Simulation summary

## Sn2GeSi5 (R3m, No. 160), -1% equibiaxial strain in (100)
PET-OMat-S (machine-learned potential) results
average volume per atom: 24.1 Å³ per atom

## Ba2RuTaO6 (P4/mmm, No. 123), +2% equibiaxial strain in (001)
PBEsol results
DOS within ~0.2 eV of EF: 0.305 states/eV per atom
spin polarization P close to the Fermi level: -37.43 %
largest local spin magnetic moment μ_spin: 0.905 μ_B
elastic strain energy: 12.89 meV atom⁻¹
average in-plane stress (σxx + σyy)/2 (tensile > 0): 7.579 GPa

## Ti5CN4 (C2/m, No. 12), -2% equibiaxial strain in (001)
GFN1-xTB (tight binding) results
average volume per atom: 9.1 Å³ per atom

## Hf3MoC2N2 (P4mm, No. 99)
PBE results
DOS within ~0.2 eV of EF: 0.411 states/eV per atom

## ScAl3O6 (Cm, No. 8)
PBE results
a-axis length: 10.93 Å
b lattice parameter: 2.960 Å
lattice parameter c: 6.385 Å
ρ_calc: 3.711 g/cm³
⟨dNN⟩: 1.878 Å
lattice angle β of the conventional cell: 105.9 °

## AgBiSCl2 (Cmcm, No. 63)
PBE+D3 results
remark: doubtful: it includes the strain energy of another functional's geometry
formation energy from the elements: -0.71 eV/atom

## Pt10GaAlP2 (Pmmm, No. 47), uniaxially strained by +3% along [100]
SevenNet-0 (machine-learned potential) results
elastic strain energy: 3.150 meV atom⁻¹
longitudinal stress in uniaxial tension (+) or compression (−): 2.202 GPa

## Pb2TeS (Imma), on the lattice of In2TeS
PBEsol results
⟨dNN⟩: 2.958 Å
average first-shell bond length around the Pb site: 3.257 Å